Crystal & Symmetry & System & Functional & Remark & Result \\
\hline
AlSb & F-43m & recoiling Al atom, bonded to 4 Sb, 144-atom cell at 0 K, kicked along [-1 -0.72 0.65], 11° from pointing at a bonded neighbour, on a line that passes 0.5 Å from the Sb atom 2.6 Å ahead, one trajectory after a recoil of 18.8 eV & HSE06 on r²SCAN geometries & not checked against measurements; run without spin, though a magnetic state lies lower & E$_{stored}$ (relaxed defect configuration) 4.84 eV \\
amorphous In-Ga oxide (In:Ga = 1:5) & - & O atom (bonded to 3 Ga at 1.84 to 1.86 Å), defect-free, quenched sample 8 & r²SCAN with semicore states & such values missed their lab check; a learned potential made the glass & NQCC C_Q for ¹⁷O 5.89 MHz \\
A-type La$_2$O$_3$ & - & Al-Al pair ($\mathrm{Al_{La}}$–$\mathrm{Al_{La}}$), charge 0, Ci but nearly C2h symmetry & HSE06 at r²SCAN's lattice & - & d$_{avg}$(Al–O) for the second of two defect Al atoms (3 O neighbors) 1.782 Å; average Al–O bond length over 3 bonds to one of the two Al atoms in the defect 1.782 Å \\
wurtzite AlN & P63mc & Ca on Al's site, charge +1, spin 1, about Cs symmetry, nucleus: Al with 4 N at 1.85 to 1.91 Å, 1.91 Å from the atom with the most spin, mean of 2 alike & DD-PBE0 on HSE06 geometries & - & ²⁷Al quadrupolar coupling constant 6.46 MHz; integrated spin magnetization in the atom's Voronoi volume -0.005 electrons \\